crystal & space group & case & method & result & experiment \\
\hline
monoclinic PbGe2Cl6 & C2/m & - & r²SCAN & calculated direct gap Eg,dir 3.288 eV & - \\
cubic Cu3N & - & biaxial ε∥ = +1.6%, (110) plane & HSE06 & calculated E_gap 0.93 eV & unstrained Cu3N (Pm-3m): band gap = 1.75 eV \\
CsZnBiF6 & P312 & -1.5% biaxial strain in the (10-10) plane, other dimensions held & r²SCANh & calculated direct gap Eg,dir 6.048 eV & - \\
orthorhombic CoRhAs2 & Pmn2_1 & - & LDA & average DOS within approximately ±0.4 eV of the Fermi level 0.531 states/eV per atom; ΔH_mix relative to RhAs (Pnma) and CoAs (Pnma) 44.99 meV/atom & - \\